Computed values

free-standing (111) slab of nonpolar orthorhombic (Pbcn) Hf0.5Zr0.5O2 with 5 cation layers, planes indexed in a 4.9 × 5.7 × 5.2 Å lattice, alternating hafnium and zirconium planes, NH replacing oxygen at 2 site(s) per 48 Å² on each face
functional: r2SCAN+rVV10
remark: not checked against measurements; it may have no barrier to the lower form; sensitive to the arrangement of H; only metastable; the k-mesh can miss a band edge
ionisation energy on the higher-vacuum-level side: 5.79 eV
IP (surface with the lower vacuum level): 5.66 eV
E_vac − E_CBM at the surface with the higher vacuum level: 2.03 eV
electron affinity relative to the lower of the film's two vacuum levels: 1.90 eV
calculated Eg (counting any surface states): 3.76 eV

a free-standing (111) film of 5 cation layers cut from polar orthorhombic (Pca21) HfO2, polar axis c, with 3 HCl taken up on each face per 45 Å² cell
functional: r2SCAN+rVV10
remark: not checked against measurements; sensitive to the arrangement of H; the k-mesh can miss a band edge
ionization energy at the positive polar face: 5.59 eV
electron affinity E_vac − EC on the side with positive bound polarization charge: 3.01 eV
calculated Eg (counting any surface states): 2.58 eV